CrOF (Pca2_1); HSE06; computed min. direct gap 4.12 eV
OsAsTe (P2_12_12); r2SCAN; calculated density 10.83 g/cm³; decomposition energy (negative if stable) 62 meV per atom; atomization energy per atom 4.63 eV/atom; vs experimental value: OsAsTe (arsenopyrite type, P21/c): density 10.99 g/cm³ (298 K, X-ray density)
LuInN2 (R-3m); HSEsol; volume per atom 12.7 Å^3/atom
ZnCr2F6 (P2_1/c); r2SCAN; calculated density 4.22 g/cm³; decomposition energy (negative if stable) 117 meV per atom; atomization energy per atom 4.17 eV/atom